| compound | space group | expt. | method | result |
|---|---|---|---|---|
| intermetallic Y4Mg3Tl | #166 | - | DFT (r2SCAN) | density 4.81 g/cm³; energy above competing phases 11 meV/atom; cohesive energy 3.19 eV/atom; states at Fermi level 0.90 per eV per atom |
| Ba4P2O | #139 | - | DFT (r2SCAN) | density 4.68 g/cm³; energy above competing phases 13 meV/atom; cohesive energy 4.21 eV/atom |
| bismuth ruthenium oxide (Bi5Ru2O12) | #12 | - | DFT (r2SCAN) | density 8.73 g/cm³; cohesive energy 4.29 eV/atom |
| BaCu2V2O8 | I-42d | - | r2SCAN+U | density 4.92 g/cm³; energy above competing phases -4 meV/atom |
| Cs2NaAl3F12 | R-3m | - | DFT (r2SCAN) | density 3.82 g/cm³; energy above competing phases -28 meV/atom; cohesive energy 4.99 eV/atom |
| intermetallic YNi5 | #191 | density = 7.76 g/cm³ (CaCu5 type, X-ray density from lattice constants) | DFT (r2SCAN) | density 7.99 g/cm³; energy above competing phases -29 meV/atom; cohesive energy 4.86 eV/atom; states at Fermi level 0.72 per eV per atom |
| rock-salt YBi | Fm-3m | - | r2SCAN+D4 | density 7.90 g/cm³; energy above competing phases -271 meV/atom; states at Fermi level 0.11 per eV per atom |
| sodium bismuth oxide (Na2Bi4O7) | #15 | - | DFT (r2SCAN) | density 6.60 g/cm³; energy above competing phases 0 meV/atom; cohesive energy 3.80 eV/atom |
| gadolinium copper oxide (Gd3CuO6) | #2 | - | r2SCAN+U | density 7.84 g/cm³; energy above competing phases 27 meV/atom |
| scandium nickel hydride (ScNiH3) | #63 | - | DFT (r2SCAN) | density 4.53 g/cm³; energy above competing phases -31 meV/atom; cohesive energy 3.66 eV/atom; states at Fermi level 0.32 per eV per atom |
| Li3Ca2Ni3N3 | Pmmm | - | DFT (r2SCAN) | density 3.51 g/cm³; energy above competing phases 67 meV/atom; cohesive energy 3.90 eV/atom; states at Fermi level 0.17 per eV per atom |
| chalcopyrite ZnSiAs2 | I-42d | density = 4.7 g/cm³ (chalcopyrite) | DFT (r2SCAN) | density 4.71 g/cm³; energy above competing phases -106 meV/atom; cohesive energy 3.25 eV/atom |